Simulation summary

At the PBEsol level, Pt3Cu4 (space group R3) shows a C33 of 325.5 GPa, a C44 of 50.30 GPa and a ν_VRH of 0.372.
According to PBEsol, Nb6WCN6 (space group P3m1) has a C33 of 822.2 GPa, a C44 of 238.3 GPa and a ν_VRH of 0.224.
At the PBEsol level, Mg₄GaSn (space group P4/mmm, no. 123) shows a C33 of 74.31 GPa, a C44 of 28.42 GPa, a ν_VRH of 0.254, a polycrystalline longitudinal elastic wave velocity vl of 4.840 km s⁻¹, an aggregate shear-wave velocity VS of 2.779 km s⁻¹ and an elastic Debye temperature θD of 318.9 K.
According to PBEsol, Sc₃Pd₂Al₃Si (space group P6̄2m, no. 189) has a C33 of 146.6 GPa, a C44 of 68.65 GPa, a ν_VRH of 0.273, a polycrystalline longitudinal elastic wave velocity vl of 6.220 km s⁻¹, an aggregate shear-wave velocity VS of 3.478 km s⁻¹ and an elastic Debye temperature θD of 446.4 K.
According to HSE06, YPdSn (space group P-62m) has a C33 of 126.6 GPa, a C44 of 61.45 GPa and a ν_VRH of 0.297.
According to PBEsol, CaY₄Rh₅ (space group P4/mmm, no. 123) has a C33 of 151.7 GPa, a C44 of 38.52 GPa, a ν_VRH of 0.342, a polycrystalline longitudinal elastic wave velocity vl of 4.481 km s⁻¹, an aggregate shear-wave velocity VS of 2.197 km s⁻¹ and an elastic Debye temperature θD of 273.6 K.
According to PBEsol, Sr₂LaAg₆ (space group P6/mmm, no. 191) has a C33 of 49.28 GPa, a C44 of 20.45 GPa, a ν_VRH of 0.338, a polycrystalline longitudinal elastic wave velocity vl of 3.244 km s⁻¹, an aggregate shear-wave velocity VS of 1.604 km s⁻¹ and an elastic Debye temperature θD of 183.8 K.
At the rVV10 level, Ta₂W₂O₁₁ (space group R3̄m, no. 166) shows a C33 of 40.44 GPa, a C44 of 19.18 GPa and a ν_VRH of 0.298.
According to PBEsol, Nb₂MoSi₂ (space group P4/mbm, no. 127) has a C33 of 307.2 GPa, a C44 of 154.3 GPa, a ν_VRH of 0.254, a polycrystalline longitudinal elastic wave velocity vl of 7.240 km s⁻¹, an aggregate shear-wave velocity VS of 4.155 km s⁻¹ and an elastic Debye temperature θD of 556.1 K.
According to r²SCAN+D3(BJ), Sb₄Te₃SeBr₄ (space group P3m1, no. 156) has a C33 of 26.47 GPa, a C44 of 9.89 GPa, a ΔH_mix relative to SbTeBr (P3m1) and SbSeBr (P3m1) of 3.050 meV per atom and a ν_VRH of 0.258.
At the PBEsol level, RuCoAl₂ (space group Cmmm, no. 65) (remark: doubtful: it relaxed to a cell whose proportions differ from the given one's by over 8%) shows a C33 of 342.4 GPa, a C44 of 133.9 GPa, a ν_VRH of 0.256, a polycrystalline longitudinal elastic wave velocity vl of 7.072 km s⁻¹, an aggregate shear-wave velocity VS of 4.052 km s⁻¹ and an elastic Debye temperature θD of 580.7 K.
At the PBEsol level, Mg₆Pd₂Cu (space group P3̄m1, no. 164) shows a C33 of 118.3 GPa, a C44 of 13.33 GPa, a ν_VRH of 0.360, a polycrystalline longitudinal elastic wave velocity vl of 4.569 km s⁻¹, an aggregate shear-wave velocity VS of 2.135 km s⁻¹ and an elastic Debye temperature θD of 277.0 K.